| Compound | Space group | System | Functional | Remark | Result |
|---|---|---|---|---|---|
| RuGa3 | P42/mnm | - | r²SCAN | - | 1D u_rms(Ru) at 298 K 0.057 Å; 1D u_rms(Ga) at 298 K 0.092 Å |
| VMgBiO5 | P21/c | 300 K | r²SCAN | - | frequency ω at which the normalized cumulative κ_L of 100 nm grains reaches 50% 49 cm^-1; frequency ω at which the normalized cumulative κ_L of 100 nm grains reaches 90% 240 cm^-1 |
| Cd3Te2S | P3m1 | - | r2SCAN+rVV10 and r2SCAN | signs depend on the cell's orientation | piezoelectric strain constant d15 4.5 pC/N; piezoelectric strain constant d22 1.9 pC/N; piezoelectric strain constant d31 1.6 pC/N; piezoelectric strain constant d33 -4.6 pC/N |
| ordered MgSe0.5S0.5 | I-42d | - | r²SCAN | - | position of the strongest Raman peak 298 cm^-1; percentage contribution of the strongest mode to the total integrated Raman intensity 45; Raman efficiency dS/dΩ of the most intense line 26 ×10⁻⁹ per cm per sr; Raman scattering efficiency integrated over the whole spectrum 58 ×10⁻⁹ per cm per sr; isotropic average of the electronic dielectric tensor 4.02 |
| YOF | P21/c | electrons | r2SCAN + SOC | - | S at carrier concentration 1e+18 cm⁻³ and T = 600 K -513 μV K⁻¹; S at carrier concentration 1e+19 cm⁻³ and T = 600 K -318 μV K⁻¹; S at carrier concentration 1e+20 cm⁻³ and T = 600 K -146 μV K⁻¹; S at carrier concentration 1e+21 cm⁻³ and T = 600 K -80 μV K⁻¹ |
| gallium(III) telluride (Ga2Te3) | Imm2 | - | r2SCAN+rVV10 | - | shortest Ga–Te distance 2.56 Å |
| ZrSnO4 | I-4m2 | at 300 K | r²SCAN | - | intragranular κ_lat along the a axis (grain size 100 nm) 15 W/m·K; b-axis lattice thermal conductivity of a single 100 nm grain 15 W/m·K; single-grain lattice thermal conductivity κ_l (c axis, 100 nm grain) 7.0 W/m·K |
| CaCl2·6H2O | P321 | - | r2SCAN and r2SCAN+rVV10 | signs depend on the cell's orientation | 41 component of the linear electro-optic tensor r -0.85 pm/V; 11 component of the linear electro-optic tensor r -0.66 pm/V |